Crystal & Symmetry & Case & Method & Remark & Result \\
\hline
calcium fluoride CaF$_{2}$ & No. 225 & interstitial Mg atom (Mg$_{\mathrm{i}}$) & r²SCAN with HSE06 band edges & a lower state may be missing; the carriers may be the host's own; a further charge may be stable & highest thermodynamically stable charge state 2 e \\
the gas-phase dissociative ionization e⁻ + Al(SH)3 → Al(SH)2⁺ + SH + 2 e⁻ & - & - & PBE0-D3(BJ)//ωB97X-D3(BJ) & not checked against measurements & thermochemical threshold at 0 K 11.09 eV \\
adsorbed niobium cluster of 6 atoms on single-layer WSe$_{2}$ & - & lowest form found, unreacted with the surface & HSE06+D3(BJ)//r²SCAN+rVV10 & the same calculation in r2SCAN+rVV10 missed its lab check & −E$_{form}$ per atom of the adsorbed cluster, relative to isolated adatoms (positive = stable) 2.40 eV; energy released per atom on forming the adsorbed cluster from free gas-phase atoms (positive if exothermic) 4.34 eV; energy cost of dividing into two surface-bound clusters with 4 and 2 atoms 4.88 eV \\
CH3CH(CH3)CHC(CH3)CH3 adsorbed on Ru(0001) & - & - & r²SCAN+rVV10//rev-vdW-DF2 & the same calculation in rev-vdW-DF2 missed its lab check & adsorption energy E$_{ads}$ (negative = bound) -1.75 eV; formation energy (reference species: CH$_{4}$(g), H$_{2}$(g)) 3.99 eV \\
amorphous In-Ga-Zn oxide (In:Ga:Zn = 2:1:1) & - & O atom (bonded to 2 In and 1 Zn at 1.93 to 2.07 Å), defect-free, quenched sample 7 & r²SCAN with semicore states & such values missed their lab check; a learned potential made the glass & nuclear quadrupole coupling constant C_Q of ¹⁷O 4.45 MHz \\
a-InGaZnO (In:Ga:Zn = 1:4:1) & - & Ga atom (bonded to 4 O; 3.66 Å from the defect) at an O vacancy (charge +2; the missing O was bonded to 1 In and 2 Ga; nearest metals Ga at 2.6 Å, In at 2.7 Å, Ga at 3.1 Å, Ga at 3.3 Å and Zn at 3.4 Å) & HSE06 on r²SCAN geometries & such values missed their lab check; a learned potential made the glass; includes a lasting rearrangement of the glass & ⁷¹Ga quadrupolar coupling constant C_Q 21.4 MHz \\
gas-phase reaction Nb(NtBu)(OtBu)3 → Nb(NtBu)(OH)(OtBu)2 + Me2C=CH2 & - & - & ωB97M-V//PBE0-D3(BJ) & not checked against measurements & single-step barrier height in enthalpy at 298 K 242.4 kJ mol⁻¹; one-step activation free energy at 298 K and 1 bar 237 kJ mol⁻¹; one-step activation free energy at 500 K and 1 bar 234 kJ mol⁻¹; one-step activation free energy at 700 K and 1 bar 231 kJ mol⁻¹ \\
4H-SiC & - & Y at the Si position (Y$_{\mathrm{Si}}$), 4H polytype, charge 0, spin 1/2, on the quasi-cubic site of Si, about Cs symmetry, nucleus: Si with 4 C at 1.87 to 1.89 Å, 4.46 Å from the atom with the most spin, mean of 2 alike & HSE06 & - & N↑ − N↓ in the atom's Voronoi cell 0.011 electrons; l = 1 component of the spin population in the atom's PAW sphere 0.007 electrons; d-orbital spin population in the atom's PAW sphere 0.002 electrons \\
NiAs-type CuSn & P63/mmc & - & r²SCAN (VASP) & not checked against measurements & ρ₀λ product along a (constant mean free path approximation) 8.88 ×10⁻¹⁶ Ω m²; (ρ₀λ)_c, constant mean free path 10.5 ×10⁻¹⁶ Ω m²; direction-averaged ρ₀λ product (constant mean free path approximation) 9.35 ×10⁻¹⁶ Ω m² \\
a-InGaZnO (In:Ga:Zn = 3:1:2) & - & O atom (bonded to 2 In and 2 Zn at 1.96 to 2.13 Å), defect-free, quenched sample 4 & LAK on r²SCAN geometries & such values missed their lab check; a learned potential made the glass & nuclear quadrupole coupling constant C_Q of ¹⁷O 0.87 MHz \\
Si(111):H with one H on every top-layer Si atom, after uptake of 0.9 HF per nm² & - & 1.15 nm² cell & r²SCAN+rVV10 & a rebuilt layer, which a real surface needn't reach; from a provisional projection & ⟨ICOHP⟩ of intact Si–Si back bonds, before modification, surface Si sites taking up 1 added F -5.55 eV; mean ICOHP of the intact Si–Si back bonds after modification, for surface Si bonded to 1 added F -5.56 eV \\
NaCl-type AlN with titanium substituting for 4.17% of the cations and carbon for 4.17% of the anions & - & stress-free, one quasi-random Al46Ti2C2N46 cell & r²SCAN+rVV10 & - & Q$_{Bader}$(Al), mean 2.54 e; Q$_{Bader}$(Ti), mean 2.02 e; Q$_{Bader}$(N), mean -2.51 e; Q$_{Bader}$(C), mean -2.74 e \\
the aqueous cleavage of the Si-O bond of Si(OH)2-O in the ring Si(OH)2O(Si(OH)2O) (a cluster model of strained SiO2) by water (helped by H3PO4) & - & 3 further explicit waters, etchant at 1 mol/L, associative path & LC-ωPBE-D3(BJ)/SMD//B3LYP-D4 & this method missed its lab check & ΔG(separated reactants → reactant complex) at 25 °C 22.4 kJ mol⁻¹; Gibbs free energy of the first transition state (Si-O bond formation) relative to the separated reactants at 25 °C 31.3 kJ mol⁻¹; free-energy difference at 25 °C (first intermediate, an adduct, minus separated reactants) 8.1 kJ mol⁻¹; Gibbs energy ΔG of the 2nd intermediate (addition complex) relative to the infinitely separated reactants at 25 °C 19.4 kJ mol⁻¹; Gibbs free energy of the product complex relative to the separated reactants at 25 °C -69.6 kJ mol⁻¹ \\
a stack of amorphous Al2O3 between W(110) electrodes & - & - & LAK & one small model of the interface & areal Bader electron transfer to the metal gate (positive = gate gains electrons) -1.08 per nm² \\
Al(CH$_{3}$)$_{2}$BrCl* → Al(CH$_{3}$)BrCl* + CH$_{3}$* on Al/Sc-terminated Al$_{3}$Sc(111) & - & - & harmonic transition-state theory on optB88-vdW//rev-vdW-DF2 & the same calculation in rev-vdW-DF2 missed its lab check on barriers; only an estimate, as no saddle converged & decadic logarithm of the forward rate coefficient in s⁻¹ at 200 °C 5.5; decadic logarithm of the forward rate coefficient in s⁻¹ at 300 °C 6.6; decadic logarithm of the forward rate coefficient in s⁻¹ at 400 °C 7.3; 300 °C reverse rate constant per site at unit coverages, log10(k/s⁻¹) 4.9 \\
the gas-phase ion-pair formation e⁻ + PH2(SiMe3) → PH(SiMe3)⁺ (rearranged) + H⁻ + e⁻ & - & - & PBE0-D3(BJ)//ωB97X-D3(BJ) & not checked against measurements & thermochemical threshold at 0 K 9.88 eV \\